First-principles data

| Formula | Space group | Functional | Remark | ΔE_f [eV per atom] |
|---|---|---|---|---|
| BaAlSiN3 | P21 | vdW-DF-cx | doubtful: it includes the strain energy of another functional's geometry | -1.39 |
| Zr2Au3In2 | R-3m, rhombohedral | BEEF-vdW | - | -0.27 |
| VH | Cccm | DFT (r2SCAN) | - | -0.24 |
| YRu2Cu2C | P4/mmm | DFT (LDA) | doubtful: it includes the strain energy of another functional's geometry | -0.06 |
| Rb2LuGaBr6 | R-3, rhombohedral | PET-OMAD-S (machine-learned potential) | - | -1.58 |
| RuNiRh | I4mm, tetragonal | r2SCAN+rVV10 | - | 0.10 |
| W2SiP | P4mm, tetragonal | RPA@r2SCAN | - | -0.24 |
| WNbSiN | Pmm2, orthorhombic | DFT (r2SCAN) | - | -0.27 |
| Ca2RuNi2 | Immm | DFT (PBEsol) | - | -0.02 |
| CdAlCl4 | P-1, triclinic | optB88-vdW | doubtful: it includes the strain energy of another functional's geometry | -1.54 |
| MnCoIrSn | Pmmm | OFR2 | - | -0.11 |
| Cd4ZnS4Se | R3m, rhombohedral | rev-vdW-DF2 | - | -0.74 |